DFT-PBEsol gives Sr2BiTaO6 (space group P4/mmm) a density of 7.268 g/cc, an avg. NN distance rNN of 2.226 angstrom, a lattice parameter a of 4.225 angstrom, a c lattice constant of 8.463 angstrom and an average Bi-site bond length (6 nearest neighbors) of 2.178 angstrom.

DFT-HSE06 predicts that a free-standing 2D crystal of SnS2 has a calculated VBM–CBM gap of 2.40 eV.